When O vacancy near the amorphous ZrO₂/amorphous Al₂O₃ interface (0.1 Å from interface 1 on the amorphous Al₂O₃ side) is calculated with TASK (remark: one site in one model; the same calculation in HSE06 missed its lab check), the transition level above valence band of amorphous ZrO2 (0/-1) is 4.33 eV.